Calculated properties

1. InGaZnO4 (amorphous, quench rate = 3 K/ps), O atom (bonded to 2 In and 1 Ga at 1.81 to 2.19 Å), pristine structure from quench run 2: r2SCAN with semicore states (remark: such values missed their lab check; a learned potential made the glass) ¹⁷O C_Q 4.35 MHz